Task: estimate the GAM result for ordered Sr2PCl0.5Br0.5 in P2/m.
Answer: low-frequency dielectric constant 15.2

Task: estimate the DFT (PBEsol) result for Cd2Zn2S3Se in P3m1 (remark: doubtful).
Answer: low-frequency dielectric constant 10.0

Task: estimate the DFT (r2SCAN) result for wolframite-type scandium tantalate.
Answer: low-frequency dielectric constant 22.2

Q: What does DFT (r2SCAN) give for ordered BaSe0.25Te0.75 in Pmmm (biaxially strained by -2.4% in the (001) plane, cell otherwise fixed)?
A: The low-frequency dielectric constant is 11.5.